First-principles data

W2MoSe6 (space group P-6m2) was studied in DFT-HSE06, where its electronic permittivity equals 11.2, its refractive index equals 3.34, its birefringence equals 1.426, its reflectance below the gap equals 0.291 and its electronic polarisability equals 35.3 Å³ per formula unit.
Within DFT-r2SCAN, ordered Ba0.5Sr0.5SO4 (space group P-3m1) (remark: has imaginary modes; without LO-TO splitting) is found to have a highest zone-center phonon of 1189 cm-1.
Li4SrN2 (space group I41/amd) (at 600 K) was studied in DFT-r2SCAN, where its lattice thermal conductivity equals 4.0 W/(m K), its isotopically pure lattice thermal conductivity equals 4.1 W/(m K), its lattice thermal conductivity in 100 nm grains equals 3.6 W/(m K), its lattice thermal diffusivity equals 1.5 mm²/s, its isochoric heat capacity equals 2.78 MJ/(m³ K) and its heat capacity weighted anharmonic linewidth percent of frequency equals 5.5.
Within DFT-r2SCAN, Mg3WN4 (space group Pmn21) (remark: signs depend on the cell's orientation) is found to have a piezoelectric stress coefficient (e15) of 0.18 C/m², a piezoelectric stress coefficient (e24) of 0.26 C/m², a piezoelectric stress coefficient (e31) of 0.51 C/m², a piezoelectric stress coefficient (e32) of 0.45 C/m² and a piezoelectric stress coefficient (e33) of -1.32 C/m².
GePtS2Se (space group C2/m) was studied in r2SCAN + spin-orbit coupling (remark: The undoped crystal's own electrons and holes change the coefficient by 10 μV/K or more up to 10¹⁸ per cm³ at 900 K, and the second set's often at heavier doping and lower temperature too. Those values hang on the gap, and on giving electrons and holes the same relaxation time. r2SCAN usually makes a gap too narrow. HSE06 gives these bands a gap of 1.72 eV), where its undoped carriers of each sign (600 K) equals 9.5e+14 per cm³ and its undoped carriers of each sign (900 K) equals 7.4e+16 per cm³.
Within DFT-r2SCAN, O6Ti2Zr (space group Cm) (remark: signs depend on the cell's orientation) is found to have a piezoelectric strain coefficient (d31) of -1.5 pC/N, a piezoelectric strain coefficient (d32) of 1.5 pC/N, a piezoelectric strain coefficient (d33) of 4.9 pC/N and a piezoelectric strain coefficient (d35) of 9.4 pC/N.
Within HSE06 + spin-orbit coupling, p-type carriers in tetragonal BaO3Ti (space group P4mm) is found to have a Seebeck coefficient at 900 K (doping 1e+18 per cm³) of 758 μV/K, a Seebeck coefficient at 900 K (doping 1e+19 per cm³) of 559 μV/K, a Seebeck coefficient at 900 K (doping 1e+20 per cm³) of 362 μV/K and a Seebeck coefficient at 900 K (doping 1e+21 per cm³) of 173 μV/K.
P-type carriers in O5Sc2Si (space group I41/amd) was studied in r2SCAN + spin-orbit coupling, where its highest power factor over relaxation time (300 K) equals 27 ×10¹⁰ W/(m K² s), its highest power factor over relaxation time (600 K) equals 46 ×10¹⁰ W/(m K² s) and its highest power factor over relaxation time (900 K) equals 52 ×10¹⁰ W/(m K² s).
Electrons in ScVO4 (space group P2/c) was studied in r2SCAN + spin-orbit coupling, where its highest power factor over relaxation time (300 K) equals 16 ×10¹⁰ W/(m K² s), its highest power factor over relaxation time (600 K) equals 27 ×10¹⁰ W/(m K² s) and its highest power factor over relaxation time (900 K) equals 30 ×10¹⁰ W/(m K² s).
AlC2Zr4 (space group Cmcm) was studied in DFT-r2SCAN, where its electron phonon coupling lambda equals 0.36, its three lowest branches share of lambda equals 19 %, its superconducting temperature equals 0.16 K, its superconducting temperature anisotropic equals 0.17 K, its superconducting temperature by McMillan's formula equals 0.19 K and its superconducting temperature by Allen and Dynes formula equals 0.19 K.
Within DFT-r2SCAN, EuF6K2 (space group Immm) is found to have a mean phonon frequency (K) of 141 cm-1, a mean phonon frequency (Eu) of 147 cm-1 and a mean phonon frequency (F) of 244 cm-1.
Electrons in LaYZn2As2O2 (space group P4mm) was studied in HSE06 + spin-orbit coupling, where its Seebeck coefficient at 300 K (doping 1e+18 per cm³) equals -363 μV/K, its Seebeck coefficient at 300 K (doping 1e+19 per cm³) equals -184 μV/K, its Seebeck coefficient at 300 K (doping 1e+20 per cm³) equals -98 μV/K and its Seebeck coefficient at 300 K (doping 1e+21 per cm³) equals -41 μV/K.
Within r2SCAN+U, MnO(SeO4) (space group C2/c) (at 300 K) is found to have a frequency below which heat is carried (50%) of 76 cm-1 and a frequency below which heat is carried (90%) of 296 cm-1.
BaO8Si2U (space group Cmcm) was studied in DFT-r2SCAN, where its formation energy equals -3.23 eV/atom.
IKO3 (space group R3c) was studied in DFT-r2SCAN, where its highest phonon frequency equals 812 cm-1, its highest longitudinal phonon frequency at gamma equals 812 cm-1, its mean phonon frequency equals 282 cm-1, its Debye temperature of the mean phonon frequency equals 542 K, its widest phonon gap equals 345 cm-1 and its zero point energy equals 52.5 meV/atom.
ordered Ba0.25Sr2.75AlO4F (space group P422) was studied in DFT-r2SCAN, where its static dielectric constant equals 16.5.